Simulation summary

| crystal | system | functional | remark | result |
|---|---|---|---|---|
| (110) face of bare molybdenum | ordered monolayer of C6H6O (R-OH → RO* + ½ H2, R = phenyl) | optB88-vdW on rev-vdW-DF2 geometries | not checked against measurements; a small difference, which magnifies errors; at one density or more, a ring has leant over, and binds through its carbons | reaction energy per added molecule (on going from 3.58 to 4.09 per nm², negative if favourable) -3.0 eV; reaction energy per added molecule (on going from 4.09 to 4.77 per nm², negative if favourable) -2.5 eV |
| (111) face of bare aluminum | ordered monolayer of the thiol C11H25NS (R-SH → RS* + ½ H2, R = 11-aminoundecyl) | BEEF-vdW on rev-vdW-DF2 geometries | not checked against measurements; a thicker slab binds a little more weakly; a small difference, which magnifies errors | reaction energy per added molecule (on going from 3.63 to 4.15 per nm², negative if favourable) -0.9 eV; reaction energy per added molecule (on going from 4.15 to 4.84 per nm², negative if favourable) -0.8 eV |
| bare WC(0001), ending in W | ordered monolayer of the amine C12H27N (R-NH2 → RNH2*, R = dodecyl) | BEEF-vdW on rev-vdW-DF2 geometries | not checked against measurements; a small difference, which magnifies errors | reaction energy per added molecule (on going from 3.90 to 4.55 per nm², negative if favourable) -1.8 eV; reaction energy per added molecule (on going from 4.55 to 5.47 per nm², negative if favourable) 0.5 eV |
| bare GeO2(110) in the rutile structure | ordered monolayer of the alcohol C10H5F17O (R-OH → RO* + H*, R = 1H,1H,2H,2H-perfluorodecyl, H* on a surface anion) | optB88-vdW on rev-vdW-DF2 geometries | not checked against measurements; sensitive to the slab's thickness; a small difference, which magnifies errors; at one density or more, protons moved, so the layer isn't quite the equation's product | reaction energy per added molecule (on going from 2.80 to 3.74 per nm², negative if favourable) -2.6 eV |